Simulation summary

crystal	space group	theory	remark	result
PtPd5Sc2	Pbam	r²SCAN	-	bandgap calculated with spin–orbit coupling (SOC) 0.00 eV
Cd2GeP4	Pnma	r²SCAN	-	shear modulus G 28.3 GPa; Young's modulus (Y) 73.7 GPa; Poisson coefficient 0.30; ρ_calc 4.56 g/cm³; bulk modulus (K) 60.8 GPa; A_U 0.36
YCeNa2F8	I-4m2	r2SCAN+U	-	electron density-of-states effective mass 25 m0; 300 K effective density of conduction-band states N_C 3.2e+21 cm⁻³; energy offset of the next same-spin conduction band 0.01 eV; energy of the opposite-spin conduction band minimum above the CBM 0.87 eV; hole density-of-states effective mass 32 m0; effective density of states in the valence band at room temperature 4.4e+21 cm⁻³
Ag3FeC6N6	P-31m	r²SCAN	-	valence-band hole effective mass within the ab plane 10 m0; hole eff. mass (c direction) 2.8 m0
YTaO8Te2	Cmce	r²SCAN	-	average volume per atom 13.9 A^3/atom
In4Mg5	I4/mmm	r²SCAN	-	Im ε_inter at ħω = 0.5 eV 174; Im ε_inter at ħω = 0.75 eV 81; Im ε_inter at ħω = 1 eV 59; Im ε_inter at ħω = 1.25 eV 41; Im ε_inter at ħω = 1.5 eV 30; Im ε_inter at ħω = 2 eV 19
NaVH2P2O8	C2/c	r2SCAN+U	-	average Bader volume of Na 9.8 Å3; average Bader volume of V 7.9 Å3; average Bader volume of H 1.4 Å3; average Bader volume of P 2.8 Å3; average Bader volume of O 15.9 Å3
TaCu2S4	P-42m	r2SCAN+rVV10	-	Cu 3d orbital occupancy per atom 9.6; mean energy of the filled copper 3d states measured from the Fermi level -2.50 eV; Ta 5d orbital occupancy per atom 3.8; S 3p orbital occupancy per atom 4.6; mean energy of the filled sulfur 3p states measured from the Fermi level -3.05 eV
AgNaTeSe3	P21/m	r2SCAN+rVV10	-	occupied Se 4p band center relative to the valence band maximum -2.42 eV
PdLa2Ca	Pnma	r²SCAN	-	La 5d orbital occupancy per atom 2.4; mean energy of the filled lanthanum 5d states measured from the Fermi level -1.20 eV; La 4f orbital occupancy per atom 0.1; mean energy of the filled lanthanum 4f states measured from the Fermi level -1.64 eV; Pd 4d orbital occupancy per atom 9.3; mean energy of the filled palladium 4d states measured from the Fermi level -3.44 eV
Ga4InAg3Ca2	P-4m2	r²SCAN	-	In quadrupolar coupling constant C_Q (absolute value) 75.5 MHz; max. NQR freq. (In) 12.6 MHz
InSb2Se	P21/m	r2SCAN+rVV10	-	400–700 nm absorption cross section per volume of a sphere in water in the small-particle limit 12 μm²/μm³; 700–1350 nm absorption cross section per volume of a sphere in water in the small-particle limit 4.2 μm²/μm³
PtNiP	P21/m	r²SCAN	-	reflectivity (450 nm) 44 %; reflectivity (550 nm) 49 %; reflectivity (633 nm) 56 %; reflectivity (650 nm) 57 %
Zn4NaSb3	P63/mmc	r²SCAN	-	average Bader volume of Na 10.3 Å3; average Bader volume of Zn 18.1 Å3; average Bader volume of Sb 38.6 Å3
Ni2BaSbAs	P4/nmm	r²SCAN	-	unscreened Drude ħω_p 4.00 eV; lowest of the three principal unscreened plasma energies 1.84 eV; lowest plasmon frequency 12.60 eV; −ε′/ε″ (633 nm) 0.28; solar absorptance of an opaque sample 48 %; fraction of daylight transmitted by a 10-nm-thick film 53 %
Fe2Rh5Ir	I4/mmm	r²SCAN	-	average Bader volume of Fe 9.7 Å3; average Bader volume of Rh 14.4 Å3; average Bader volume of Ir 16.4 Å3
SrNa3B5O10	P-1	HSE	-	theoretical E_g 6.42 eV
CsMnPuF6	P312	r2SCAN+U	-	closest Mn–F contact distance 2.13 Å; closest Pu–F contact distance 2.30 Å; closest Cs–F contact distance 3.04 Å
Sc6Sn2As	P-62m	r²SCAN	-	unscreened plasma frequency 2.16 eV; rms electron group velocity at E_F 2.12 ×10⁵ m/s; resistivity–mean free path product (ρλ) 25.1 ×10⁻¹⁶ Ω m²; minimum unscreened plasma frequency 1.70 eV; highest plasma frequency ω_p in any direction 2.87 eV; ρλ product along the best axis 15.2 ×10⁻¹⁶ Ω m²
Ga3NiTa2	P63/mmc	r²SCAN	metallic, and in good metals electrons carry most of the heat	bulk/shear modulus ratio 1.68; v_l 5.32 km s⁻¹; shear wave velocity 3.07 km s⁻¹; average elastic wave velocity v_m 3.40 km s⁻¹; Debye temperature T_D 417 K; minimum lattice thermal conductivity 1.1 W/(m K)
α-Mn-type Re24Ti5	-	r²SCAN	-	reflectivity (450 nm) 57 %; reflectivity (550 nm) 62 %; reflectivity (633 nm) 62 %; reflectivity (650 nm) 62 %
MgTi2Co2	P4/mbm	r²SCAN	-	partial DOS of Ti 3d states at E_F per eV and Ti atom 0.75; partial DOS of Co 3d states at E_F per eV and Co atom 0.47
Ba2ZnSbN	P21/m	r2SCAN+rVV10	-	shear modulus G 25.2 GPa; Young's modulus (Y) 63.8 GPa; Poisson coefficient 0.26; ρ_calc 5.59 g/cm³; bulk modulus (K) 44.4 GPa; A_U 0.27
Rh4YCa2Sb3	P-4m2	r²SCAN	-	N(E_F) 0.44 per eV per atom
Cs4PtP2	R-3m	HSE	-	largest magnitude of the magnetisation integrated over one Pt-centred atomic sphere 0.51 Bohr magnetons; largest magnitude of the magnetisation integrated over one P-centred atomic sphere 0.22 Bohr magnetons
Cr2SrBa2O8	P1	r2SCAN+U	-	elastic stiffness constant C45 1.6 GPa; elastic stiffness constant C46 5.6 GPa; elastic stiffness constant C56 -9.7 GPa
Ir2Ni3Fe3	Immm	r²SCAN	-	closest Fe–Ni contact distance 2.50 Å; distance between nearest nickel atoms 2.51 Å; closest Fe–Ir contact distance 2.58 Å
YMgAu4Al2	R-3m	r²SCAN	-	400–700 nm absorption cross section per volume of a sphere in water in the small-particle limit 20 μm²/μm³; 700–1350 nm absorption cross section per volume of a sphere in water in the small-particle limit 2.5 μm²/μm³
SnAl4Y	F-43m	r²SCAN	-	mean atoms-in-molecules (AIM) charge on Y 1.47 e; mean atoms-in-molecules (AIM) charge on Al -0.30 e; mean atoms-in-molecules (AIM) charge on Sn -0.26 e
AuRhNi14	Amm2	r²SCAN	-	magnetic moment per atom 0.70 μB/atom
C6H4Br2	P21/c	r2SCAN+rVV10	-	elastic stiffness constant C11 15.5 GPa; elastic stiffness constant C12 6.7 GPa; elastic stiffness constant C13 6.2 GPa; elastic stiffness constant C22 17.3 GPa; elastic stiffness constant C23 9.7 GPa; elastic stiffness constant C33 24.9 GPa
N2O3	P212121	r2SCAN+rVV10 shifted to the HSE06 gap	-	a-axis refractive index at 589 nm 2.14; b-axis refractive index at 589 nm 1.96; refractive index n_c at 589 nm 1.86